Simulation summary

Crystal & Space group & Theory & Remark & Energy of mixing from MgBi2O4 and MgAs2O4 in the C2/m structure [meV/atom] \\
\hline
MgBiAsO$_4$ & Cm & HSE06 & doubtful: it includes the strain energy of another functional's geometry & 38.83 \\